La2MoN3 (#71) was studied in r2SCAN, where its bulk modulus B0 equals 154 GPa.
Within r²SCAN+U, trirutile Cr2O6W is found to have a number of 3d electrons per chromium atom in filled states of 4.0, an occupied Cr 3d band center relative to the valence band maximum of -2.41 eV, a number of 5d electrons per tungsten atom in filled states of 2.9, an occupied W 5d band center relative to the valence band maximum of -5.42 eV, a number of 2p electrons per oxygen atom in filled states of 4.9 and an occupied O 2p band center relative to the valence band maximum of -3.77 eV.
Within r2SCAN, Cu2Te3Ti (#12) is found to have a free-carrier plasma frequency of 0.27 eV, a Fermi-surface rms average of vF of 1.73 ×10⁵ m/s, a minimum plasma energy ħω_p of 0.14 eV, an ωp,max of 0.41 eV and a product of bulk resistivity and mean free path (ρ0λ) along the optimal axis of 679 ×10⁻¹⁶ Ω m².
Ca2CuFeO3S (#129) was studied in r2SCAN, where its mean Bader charge on calcium atoms equals 1.57 e, its mean Bader charge on copper atoms equals 0.42 e, its mean Bader charge on iron atoms equals 1.72 e, its mean Bader charge on oxygen atoms equals -1.37 e and its mean Bader charge on sulfur atoms equals -1.18 e.
MgNi6Sn (#187) was studied in r2SCAN, where its C11 equals 242 GPa, its C12 equals 133 GPa, its C13 equals 98.7 GPa, its C33 equals 313 GPa and its C44 equals 60.4 GPa.
Ca3Cu7Si4 (C2/m) was studied in r2SCAN, where its reflectance at 450 nm equals 50 %, its reflectance at 550 nm equals 53 %, its reflectance at 633 nm equals 52 % and its reflectance at 650 nm equals 52 %.
Within r2SCAN, Ca5Ga6La (#65) is found to have a Vzz at the La nucleus of -1.64 ×10²¹ V/m², an EFG asymmetry parameter η at the La site of 0.45, a magnitude of the La quadrupole coupling constant of 8.17 MHz and a highest pure quadrupole resonance frequency of lanthanum of 1.71 MHz.
BrCl5MnRb2 (#107) was studied in r²SCAN+U+rVV10, where its electron effective mass mn* (density of states) equals 1.4 m0, its effective conduction band density of states (300 K) equals 4.1e+19 per cm³, its E(next same-spin CB) − E(lowest CB) equals 0.15 eV, its hole effective mass equals 1.5 m0, its density of states effective mass of holes equals 3.9 m0 and its effective density of states in the valence band at room temperature equals 1.9e+20 per cm³.
BHf3N3Zr (#221) was studied in r2SCAN, where its imaginary part of the interband dielectric function at 0.5 eV equals 43, its imaginary part of the interband dielectric function at 0.75 eV equals 42, its imaginary part of the interband dielectric function at 1 eV equals 25, its imaginary part of the interband dielectric function at 1.25 eV equals 8.3, its imaginary part of the interband dielectric function at 1.5 eV equals 6.3 and its imaginary part of the interband dielectric function at 2 eV equals 11.
Within r²SCAN+U, NpO8Ra6 (#225) is found to have a magnitude of the Np spin magnetic moment with spin-orbit coupling of 2.51 μ_B and a total spin magnetic moment with spin-orbit coupling of 2.86 μB per formula unit.
Fr2Te3Ti (#63) was studied in r²SCAN+rVV10, where its number of 3d electrons per titanium atom in filled states equals 2.7, its occupied Ti 3d band center relative to the valence band maximum equals -1.89 eV, its number of 5s electrons per tellurium atom in filled states equals 1.8, its occupied Te 5s band center relative to the valence band maximum equals -10.42 eV, its number of 5p electrons per tellurium atom in filled states equals 4.8 and its occupied Te 5p band center relative to the valence band maximum equals -1.83 eV.
Within r2SCAN, HfTiCu2Sn4 (P4mm) is found to have a free-carrier plasma frequency of 3.99 eV, a Fermi-surface rms average of vF of 4.53 ×10⁵ m/s, a product of resistivity and mean free path of 15.1 ×10⁻¹⁶ Ω m², a minimum plasma energy ħω_p of 3.30 eV, an ωp,max of 4.29 eV and a product of bulk resistivity and mean free path (ρ0λ) along the optimal axis of 13.5 ×10⁻¹⁶ Ω m².
HfMnMo (#74) was studied in r2SCAN, where its avg. spin mag. moment per Mn (own + induced) equals 1.56 μ_B.
Within r2SCAN, Cu2HfSn2Y (#164) is found to have an average volume of yttrium atoms by Bader partitioning of 17.1 Å^3, an average volume of hafnium atoms by Bader partitioning of 15.6 Å^3, an average volume of copper atoms by Bader partitioning of 16.4 Å^3 and an average volume of tin atoms by Bader partitioning of 27.7 Å^3.
AlCr (#227) was studied in HSE06 (remark: HSE06's gap comes out well under the semilocal one, so its electrons may have settled in another state), where its computed band gap equals 0.18 eV.
K4Sc3Te8U (#166) was studied in r²SCAN+rVV10, where its Vzz at the Sc nucleus equals -0.46 ×10²¹ V/m², its EFG asymmetry parameter η at the Sc site equals 0.04, its magnitude of the Sc quadrupole coupling constant equals 2.46 MHz and its highest pure quadrupole resonance frequency of scandium equals 0.527 MHz.